First-principles data

formula & space group & system & functional & remark & result \\
\hline
LiBa$_2$Cu & P6$_3$/mmc & (0001) facet & RPBE & - & adsorption energy of N by RPBE -0.70 eV \\
ilmenite-type ZnGeO3 & R-3 & (0001) surface, slab: large & the study of adsorption in HSE06+D4 (starting from r2SCAN's structures) & - & adsorption energy of H2O by HSE06+D4 -0.82 eV; adsorption energy of NH3 by HSE06+D4 -1.10 eV; adsorption energy of H2O less that of NH3 by HSE06+D4 0.28 eV \\
MgZn$_2$S$_3$ & Fdd2 & - & r²SCAN & - & formation energy -1.19 eV per atom \\
Mn$_4$Co$_3$ & R$\bar{3}$ & (11$\bar{2}$0) facet & r²SCAN & on (11−20), with the saddle 0.36 eV below the gas & barrier to splitting gaseous H2O in r2SCAN 0.00 eV \\
TaNi$_2$Te$_3$ & P2$_1$/m & - & r2SCAN+rVV10 & - & elongation of the equilibrium shape 1.46; flatness of the equilibrium shape 3.265; share of the equilibrium shape on its main form of face 61 %; mean surface energy of the equilibrium shape 0.40 J/m²; formation energy of a 5 nm particle -0.279 eV per atom; sphericity of the equilibrium shape 0.68 \\
Sc2SbS & Pnma & (110) surface & r²SCAN & - & work function 3.00 eV \\
Cd$_{31}$Be$_8$RhTe$_{40}$ & P1 & - & r2SCAN+rVV10 & - & net magnetic moment 0.00 μB per atom \\
LaCu4Al6 & P-6m2 & - & r²SCAN & - & density 5.30 g/cm³; energy above competing phases 13 meV/atom; cohesive energy 4.10 eV/atom; states at Fermi level 0.25 per eV per atom \\
ordered Ta$_{0.5}$Nb$_{0.5}$Te$_2$ & P1 & - & r2SCAN+rVV10 & - & bulk modulus 41 GPa \\
TaXe$_8$I$_7$F$_{56}$ & I4 & (103) facet & r2SCAN+rVV10 & perhaps lowered by a distortion & surface energy 0.14 J/m² \\
Ta$_2$CF$_2$ & P$\bar{3}$m1 & - & r²SCAN & - & net magnetic moment 0.00 μB per atom \\
MnFe$_{14}$Rh & Cmmm & - & r²SCAN & - & bulk modulus 173 GPa \\